First-principles data

S segregant at the Ti-terminated Cu(111)/TiN(111) coincidence interface (solute at an Cu site, 1.1 Å from the interface plane, 0.66 nm² of interface per solute atom, matching 4:3 surface unit cells, rotated 30°, TiN at -2.4% and -2.4% strain) was studied in r²SCAN (remark: not checked against measurements; an idealized interface, with no sites tried inside the TiN), where its ΔE_seg (bulk Cu substitutional reference, negative = exothermic segregation) equals -1.10 eV. Zr at the Σ9 (221)[1-10] symmetric tilt grain boundary in fcc Cu (substituting for Cu 3.4 Å from the boundary plane, one solute atom per 0.77 nm²) was studied in r²SCAN (remark: this method missed its lab check), where its ΔE_seg (bulk Cu substitutional reference, negative = exothermic segregation) equals -0.27 eV. Cl at the coincidence interface of Cu(111) with Ru(0001) (one solute atom per 0.72 nm², matched at 13:12 surface cells, rotated by 16.1°, Ru strained by -2.7% and -2.7%) was studied in RPBE (remark: not checked against measurements; an idealized interface, with no sites tried inside the Ru), where its min E_seg vs. substitutional solute in bulk Cu (E_seg < 0: segregation favored) equals -0.41 eV. Within r²SCAN, Sn at the Cu(111)/TaN(0001) coincidence interface with Ta-terminated WC-type TaN (solute at an Cu site, 1.1 Å from the interface plane, 0.66 nm² of interface per solute atom, matching 4:3 surface unit cells, rotated 30°, TaN at -0.6% and -0.6% strain) (remark: not checked against measurements; an idealized interface, with no sites tried inside the TaN) is found to have a ΔE_seg (bulk Cu substitutional reference, negative = exothermic segregation) of -0.10 eV. Ag at the coincidence interface of Cu(111) with bcc Ta(110) (1 solute per 0.78 nm², 14:10 surface unit cell match, twist angle 10.2°, Ta strain 3.1% and -2.7%) was studied in r²SCAN (remark: not checked against measurements; an idealized interface, with no sites tried inside the Ta), where its min E_seg vs. substitutional solute in bulk Cu (E_seg < 0: segregation favored) equals -0.17 eV. Cl at the coincidence interface of Cu(111) with Si-terminated 3C-SiC(111) (one solute atom per 0.72 nm², matched at 13:9 surface cells, rotated by 13.9°, SiC strained by -1.4% and -1.4%) was studied in GGA-PBEsol (remark: not checked against measurements; an idealized interface, with no sites tried inside the SiC), where its min E_seg vs. substitutional solute in bulk Cu (E_seg < 0: segregation favored) equals -1.34 eV. Within rev-vdW-DF2, Ag solute at the Cu(111)∥BLG coincidence-lattice interface (1 solute per 0.66 nm², 12:13 surface-cell coincidence, twist 16.1°, graphene strain -1.5% and -1.5%) (remark: not checked against measurements; an idealized interface, with no sites tried inside the graphene) is found to have a min E_seg vs. substitutional solute in bulk Cu (E_seg < 0: segregation favored) of -0.46 eV. Within r²SCAN, Cl at the coincidence interface of Cu(111) with O-terminated α-quartz SiO2(0001) (substituting for Cu 0.2 Å from the interface plane, one solute atom per 0.66 nm², matched at 4:1 surface cells, rotated by 0°, SiO2 strained by 2.8% and 2.8%) (remark: not checked against measurements; an idealized interface, with no sites tried inside the SiO2; the solute relaxes over 1 Å off that site) is found to have a ΔE_seg (bulk Cu substitutional reference, negative = exothermic segregation) of -1.61 eV. Cl solute at the CSL-matched Cu(111)‖Ti(0001) interface (substituting on the most open Cu site, one solute atom per 0.66 nm², matched at 4:3 surface cells, rotated by 30°, Ti strained by -0.6% and -0.6%) was studied in r²SCAN (remark: not checked against measurements; an idealized interface, with no sites tried inside the Ti; a lower, rearranged form isn't counted), where its ΔE_seg (bulk Cu substitutional reference, negative = exothermic segregation) equals -1.34 eV. Au segregant at the coincidence interface between Cu(111) and β-Si₃N₄(0001) (most open Cu site, solute density 1/0.50 nm⁻², coincidence cell 9:1, twist 0°, ε(Si₃N₄) = -0.3%, -0.3%) was studied in r²SCAN (remark: not checked against measurements; an idealized interface, with no sites tried inside the Si3N4), where its ΔE_seg (bulk Cu substitutional reference, negative = exothermic segregation) equals -0.23 eV.